Computed values

crystal	symmetry	case	method	remark	result
Sc₅Te₄	I4/m	(110) face	r2SCAN+rVV10	-	workfunction 3.33 eV
KScO2	R-3m	(10-14) surface	band alignment in G0W0 (on r2SCAN's bands)	-	ionisation energy of the most stable surface (G₀W₀) 5.59 eV; electron affinity χ of the lowest-energy surface from G_0W_0 -0.72 eV
Mg3CdTe4	P-43m	interstitial Fe	r2SCAN+rVV10, against HSE06's band edges	-	donor energy level below the bottom of the conduction band 0.31 eV; depth of the defect's deepest level from the nearer band edge 0.87 eV
YFe2Ge2	I4/mmm	(103) surface	r²SCAN	on (103), with the saddle 0.09 eV below the gas	dissociative adsorption barrier of gas-phase H₂O (r2SCAN) 0.00 eV
CoBaO₂	P3₁21	-	HSE06	-	total magnetic moment per atom 0.00 Bohr magnetons per atom
ZnBaF₄	Cmc2₁	(010) face	HSE06, as a correction to r2SCAN+rVV10	-	ionization energy (HSE06) 9.03 eV; E_vac − E_C (HSE06) 1.87 eV
MnAl2	I4/mmm	-	r²SCAN	-	density 4.27 g/cm3; atomisation energy per atom 3.69 eV per atom
Sc7V9O24	P1	-	r2SCAN+U	-	calculated direct band gap 1.06 eV